First-principles data

The reaction C6H6N* + H2 → aniline + H* at a full inhibitor layer of aniline (bound by aniline + OH* → C6H6N* + H2O; 4.2 per nm²) on a-HfO2 with a surface OH coverage of 6.7 per nm² (1.19 nm² cell) was studied in optB88-vdW//r2SCAN+rVV10 (remark: r2SCAN+rVV10 missed its lab check on layers' densities and losses; one patch of a glass that a learned potential made), where its reaction energy (from the separated reactants to the adsorbed products) equals 0.90 eV, its reaction energy (from the separated reactants to the separated products) equals 1.67 eV and its desorption energy of the gaseous product equals 0.77 eV.
Within rev-vdW-DF2, the dissociation of adsorbed HCHO into adsorbed HCO and H on Mo(321) (remark: not checked against measurements) is found to have a reaction energy (each species adsorbed separately) of -0.39 eV.
Within RPBE//rev-vdW-DF2, the reaction Ru(C2H5)Cl3* + H* → RuCl3* + C2H6* on Ru(0001) (remark: this method puts whole depositions too far uphill) is found to have a reaction energy (each species adsorbed separately) of 0.21 eV.
Within r2SCAN+rVV10//rev-vdW-DF2, the elementary step AlH(CH3)Cl* + * → AlHCl* + CH3* on Al-terminated RuAl(100) (remark: this method puts whole depositions too far uphill) is found to have a reaction energy (each species adsorbed separately) of 0.88 eV.
Within rev-vdW-DF2//r2SCAN+rVV10, the reaction Ru(cymene)(chd) → C16H21Ru* + H* (by C-H scission; Ru(cymene)(chd) = (1,3-cyclohexadiene)(p-cymene)ruthenium) on bare TiSi2(001) in the C54 phase (1.57 nm² cell) (remark: not checked against measurements; the slab has a lower form) is found to have a reaction energy (from the separated reactants to the adsorbed products) of -3.09 eV.
scission of surface-bound Ti(CH2)(CH3) into surface-bound Ti(CH3) and CH2 on the N/Ti termination of TiN(100) was studied in optB88-vdW//rev-vdW-DF2 (remark: this method puts whole depositions too far uphill), where its reaction energy (each species adsorbed separately) equals 1.97 eV.
The reaction O-H* + Ru(C6H6)(chd) → O-Ru(C6H6)(chd·H)* (Ru(C6H6)(chd) = (benzene)(1,3-cyclohexadiene)ruthenium) at a full inhibitor layer of acetic acid (bound by AcOH + OH* → C2H3O2* + H2O; 0.7 per nm²) on methylated amorphous SiO2 with 2.8 × 10¹⁴ Si-CH3/cm² and 1.4 × 10¹⁴ OH/cm² (SiOCH model) (1.45 nm² cell) was studied in HSE06-D3(BJ)//r2SCAN+rVV10 (remark: not checked against measurements; one patch of a glass that a learned potential made; the slab may have a lower form), where its reaction energy (from the separated reactants to the adsorbed products) equals 0.75 eV.
Rh(211): cyclo[CH(O)CHCH2CH2CHCH]* → cyclo[CH(O)CHCH2CHCHCH]* + H* was studied in optB88-vdW//rev-vdW-DF2 (remark: not checked against measurements), where its reaction energy (each species adsorbed separately) equals -0.49 eV.
Within r2SCAN+rVV10, the reaction benzotriazole → C6H4N3* + H* (by C-H scission) on bare W(110) slab (1.13 nm² cell) (remark: not checked against measurements) is found to have a reaction energy (from the separated reactants to the adsorbed products) of -4.65 eV.
Within r2SCAN+rVV10//rev-vdW-DF2, Al–acac bond breaking (Al(acac)I* → AlI* + acac*) on the Al/Ni-terminated NiAl(110) slab (acac: acetylacetonate) (remark: this method puts whole depositions too far uphill) is found to have a reaction energy (each species adsorbed separately) of 1.10 eV.
The reaction HfCl4 → HfCl2* + Cl* + Cl* (in which further bonds part too) on bare Ta(110) slab (1.23 nm² cell) was studied in optB88-vdW//r2SCAN+rVV10 (remark: not checked against measurements; other bonds change too), where its reaction energy (from the separated reactants to the adsorbed products, with the surface annealed) equals -2.93 eV.
The reaction Si-Si + HF → Si-F + H-Si of one molecule with one Si-Si bond in amorphous SiOₓ with x = 1.5 (modelled as Si44O66) (mean over 3 typical bonds) was studied in PBE0-D3(BJ) on r2SCAN+rVV10 geometries (remark: the same calculation in r2SCAN+rVV10 missed its lab check on reaction energies; the glass is a bond-switching model), where its reaction energy (from the free gas and the empty glass, negative if favourable) equals -0.50 eV.
Within PBE0-D3(BJ) on r2SCAN+rVV10 geometries, the reaction Ca-O + H2O → Ca-OH + H-O of one molecule with one Ca-O bond in amorphous CaMgSi2O6 (at one 2.24 Å bond picked for a low transition state, with the attacked Ca bonded to 5 O, and the leaving O to 1 Si, 1 Mg and 1 Ca at angles of 99° and 107° to the bond) (remark: the same calculation in r2SCAN+rVV10 missed its lab check on reaction energies; a learned potential made the glass; other bonds change too; the search is unsure in glasses with a metal; the attacked bond doesn't fully break) is found to have a reaction energy (from the free gas and the empty glass, negative if favourable) of -0.92 eV.
Within RPBE//rev-vdW-DF2, the reaction CH3C(O)NCH2* + O* → CH3C(O)NCH* + OH* on Co(0001) (remark: not checked against measurements) is found to have a reaction energy (each species adsorbed separately) of 0.28 eV.
the reaction TaCl5* + AlI3* → AlClI3* + TaCl4* on Al-terminated Al3Ta(110) was studied in optB88-vdW//rev-vdW-DF2 (remark: this method puts whole depositions too far uphill; a bond is so stretched that an adsorbate may be little more than its pieces; the program warned about an electronic state), where its reaction energy (each species adsorbed separately) equals -0.37 eV.
the reaction Al(CH3)3Cl* + RhCl2* → Al(CH3)2Cl* + Rh(CH3)Cl2* on Al/Rh-terminated RhAl(110) was studied in r2SCAN+rVV10//rev-vdW-DF2 (remark: this method puts whole depositions too far uphill; a pose with a barely broken bond is lower), where its reaction energy (each species adsorbed separately) equals -0.36 eV.
Within r2SCAN+rVV10//rev-vdW-DF2, the reaction vtms* → Si(CH3)3* + CH2CH* on Al-terminated θ-CuAl2(001) (vtms: vinyltrimethylsilane, SiC5H12) (remark: not checked against measurements) is found to have a reaction energy (each species adsorbed separately) of 0.11 eV.
Within rev-vdW-DF2//r2SCAN+rVV10, the reaction C2H5* → H* + C2H4(g) (β-hydride elimination; the group's β H atom goes to a surface As atom that is bonded to its site) at two bonded surface atoms (Al-C2H5 and bare As) on otherwise adsorbate-free AlAs(110) surface (1.36 nm² cell) (remark: not checked against measurements) is found to have a reaction energy (to the separated products) of 1.65 eV, a reaction energy (to the adsorbed products, before desorption) of 1.02 eV and a desorption energy of the gaseous product of 0.63 eV.
the surface dissociation step NHNH(ad) → 2 NH(ad) on iridium(111) was studied in RPBE//rev-vdW-DF2 (remark: not checked against measurements), where its reaction energy (each species adsorbed separately) equals -1.36 eV.
Within PBE0-D3(BJ) on r2SCAN+rVV10 geometries, the reaction Hf-N + HF → Hf-F + H-N of one molecule with one Hf-N bond in amorphous Hf2Si2O5N2 (at one 2.33 Å bond picked for a low transition state, with the attacked Hf bonded to 3 N and 2 O, and the leaving N to 2 Si and 2 Hf at angles of 85°, 87° and 141° to the bond) (remark: the same calculation in r2SCAN+rVV10 missed its lab check on reaction energies; a learned potential made the glass; other bonds change too; the search is unsure in glasses with a metal; the molecule falls apart with no barrier; the attacked bond doesn't fully break) is found to have a reaction energy (from the free gas and the empty glass, negative if favourable) of -1.34 eV.
The etch step (*Si)SnF3 + HF(g) → *SiH + SnF4(g) (HF breaking the last Sn-Si back bond; once the site has reacted with 2 F2; Sn in place of the reacting Si atom) on F/Si(100)-(2×1) with F-Si-Si-F dimers (1.18 nm² cell) was studied in RPBE//r2SCAN+rVV10 (remark: not checked against measurements; may include the relief of strain in an etched pit), where its reaction energy (from the separated reactants to the separated products) equals -0.33 eV, its reaction energy (from the separated reactants to the adsorbed products, before desorption) equals 0.74 eV and its desorption energy of the gaseous product equals -1.07 eV.
the elementary step SiClOCH(CH2N(CH3)2)(CH3)* → SiOCH(CH2N(CH3)2)(CH3)* + Cl* on the nickel-terminated (100) surface of δ-Ni2Si (lattice parameters b < a < c) was studied in RPBE//rev-vdW-DF2 (remark: not checked against measurements), where its reaction energy (each species adsorbed separately) equals -0.02 eV.
The reaction Sc (adatom) + In (top layer) → Sc (top layer) + In (adatom) (an adatom's exchange into the top layer) on bare InN(10-10) (1.61 nm² cell) was studied in RPBE//r2SCAN+rVV10 (remark: not checked against measurements), where its reaction energy equals -1.72 eV.
the reaction TiF4* + H* → TiF3* + HF* on Al-terminated Al3Ti(110) was studied in r2SCAN+rVV10//rev-vdW-DF2 (remark: this method puts whole depositions too far uphill; may include the slab's own magnetism), where its reaction energy (each species adsorbed separately) equals 2.30 eV.
the reaction CH2N* → CH2* + N* on Si-terminated TaSi2(10-12) was studied in RPBE//rev-vdW-DF2 (remark: not checked against measurements; the surface itself rearranges), where its reaction energy (each species adsorbed separately) equals -0.45 eV.
Within PBE0-D3(BJ) on r2SCAN+rVV10 geometries, the reaction Si-N + HBr → Si-Br + H-N of one molecule with one Si-N bond in amorphous Si2N2O (at one 1.78 Å bond picked as typical, with the attacked Si bonded to 1 O and 3 N, and the leaving N to 3 Si at angles of 123° and 123° to the bond) (remark: the same calculation in r2SCAN+rVV10 missed its lab check on reaction energies; a learned potential made the glass; the molecule splits at another bond first; the attacked bond doesn't fully break) is found to have a reaction energy (from the free gas and the empty glass, negative if favourable) of 1.68 eV.
Within rev-vdW-DF2//r2SCAN+rVV10, the reaction HfCp(OMe)3 → Hf(C5H5)(OMe)2* + OMe* (HfCp(OMe)3 = (cyclopentadienyl)trimethoxohafnium) on amorphous WO3 slab with a surface OH density of 4.1 per nm², modeling the native oxide on tungsten (1.46 nm² cell) (remark: not checked against measurements; one patch of a glass that a learned potential made; other bonds change too) is found to have a reaction energy (from the separated reactants to the adsorbed products) of -1.39 eV.
Within ωB97M-V//r2SCAN+rVV10, the reaction N-H* + HfCp(NMe2)3 → N-Hf(C5H5)(NMe2)2* + HNMe2 (HfCp(NMe2)3 = (cyclopentadienyl)tris(dimethylamido)hafnium) at a full inhibitor layer of 1,2,4-triazole (bound by triazole + NH2* → C2H2N3* + NH3; 3.4 per nm²) on amorphous Si3N4 with 4.3 NH2 and 4.3 NH per 100 Å² of surface (1.16 nm² cell) (remark: not checked against measurements; its edge-sharing tetrahedra may be unusually reactive; one patch of a glass that a learned potential made; the separated products may be too high; the slab has a lower form) is found to have a reaction energy (from the separated reactants to the separated products) of -0.51 eV.
Within optB88-vdW//r2SCAN+rVV10, the reaction O-H* + HfCpCl3 → O-HfCl3* + CpH (HfCpCl3 = trichloro(cyclopentadienyl)hafnium) on amorphous MoO3 with an OH density of 4.1 nm⁻², as a model of native Mo oxide (1.46 nm² cell) (remark: not checked against measurements; one patch of a glass that a learned potential made) is found to have a reaction energy (from the separated reactants to the adsorbed products) of -0.76 eV, a reaction energy (from the separated reactants to the separated products) of -0.31 eV, a reaction energy (from the separated reactants to the separated products, with the surface annealed) of -0.58 eV and a desorption energy of the gaseous product of 0.45 eV.
Within RPBE//rev-vdW-DF2, the formation of RuF4* and SiCl3F* from RuF5* and SiCl3* on the Ru/Si-terminated (110) facet of CsCl-structured RuSi (remark: this method puts whole depositions too far uphill) is found to have a reaction energy (each species adsorbed separately) of 0.01 eV.
Within rev-vdW-DF2, Mo(NH)Cl3* rearrangement to Mo(HCl)NCl2* over Mo/N-terminated β-Mo2N(001) (remark: this method puts whole depositions too far uphill; the program warned about an electronic state; a bond is so stretched that an adsorbate may be little more than its pieces) is found to have a reaction energy (each species adsorbed separately) of 2.07 eV.
Within RPBE//rev-vdW-DF2, (CH3)3CNH* → (CH3)3CN* + H* on the Si-terminated Mo3Si(110) surface (remark: not checked against measurements) is found to have a reaction energy (each species adsorbed separately) of 0.43 eV.